DFT results

* CoPtNi [Imm2, no. 44], -0.75% uniaxial strain along [100]: LDA theoretical VBM–CBM gap 0.00 eV
* hexagonal GaN, +1% uniaxial strain along [1-100]: TPSS theoretical VBM–CBM gap 1.83 eV [measured: unstrained GaN (hexagonal, P63mc): band gap = 3.4 eV]